Simulation summary

At the rev-vdW-DF2 level, adsorbed CH$_2$C(CH$_2$)NC on the Ni-terminated δ-phase Ni$_2$Si(100) slab (lattice parameters b < a < c) with a preadsorbed SiCl coverage of 8.6 nm⁻² (1.05 nm² surface supercell) (remark: the layer has a lower arrangement that the search missed) shows a maximum C–N bond distance in the adsorbate of 1.40 Å, an adsorbate C–C bond length of 1.39 Å and an intra-adsorbate C–H bond length of 1.09 Å.
At the rev-vdW-DF2 level, Mo(CH3NCH2)(N(CH3)2)3 adsorbed on Mo/Si-terminated tetragonal MoSi2(110) shows a maximum C–N bond distance in the adsorbate of 1.48 Å.